Computed values

the study of adsorption in HSE06+D4 (starting from r²SCAN's structures) run on orthorhombic BeAlVO4(100) slab (Pnma) finished: adsorption energy E_ads of NH3 calculated using HSE06 with the D4 dispersion correction = -1.41 eV